Computed values

Calculations on the reaction WOCl4 → WOCl3* + Cl* at a full inhibitor layer of butanethiol (bound by BuSH → C4H9S* + ½ H2; 5.6 per nm²), less one molecule per cell, on bare TiN(100) (1.78 nm² cell) with optB88-vdW//r²SCAN+rVV10 (remark: not checked against measurements; other bonds change too; the adsorbed precursor is ionized, so this holds only at about one per cell; the inhibitors move aside, over an unknown barrier; the reference layer relaxed to a lower form; the top may be a constrained point on the way into the layer) yield an activation energy from the adsorbed state of 0.99 eV.
Calculations on the reaction O-H* + MoCp2H2 → O-MoH2(C5H5)* + CpH (MoCp2H2 = bis(cyclopentadienyl)dihydridomolybdenum) on amorphous HfO2 with 6.7×10¹⁴ OH/cm² (1.19 nm² periodic slab model) with optB88-vdW//r²SCAN+rVV10 (remark: r2SCAN+rVV10 missed its lab check on barriers; one patch of a glass that a learned potential made) yield an activation energy from the adsorbed state of 1.90 eV and a transition-state energy relative to the separated reactants of 0.48 eV.
With r²SCAN+rVV10, we obtain for the reaction Mo(PhEt)(PhEt·H)* + H2 → MoH(PhEt)(PhEt·H)* + H* (with that H on an atom that held the fragment, and then MoC16H22 leaves to the gas) on a-SiO2 at 4.1 OH nm⁻² with surface-bound O-Mo(PhEt)(PhEt·H)* from the bis(ethylbenzene)molybdenum + O-H* step that moves H onto a PhEt ring (1.45 nm² periodic slab model) (remark: not checked against measurements; a lower path may exist; an approximate top, which may be no true saddle; one patch of a glass that a learned potential made; the precursor's own reaction is doubtful; the saddle covers only part of the step; the slab has a lower form) an activation energy from the adsorbed state of 0.97 eV and a transition-state energy relative to the separated reactants of 0.90 eV.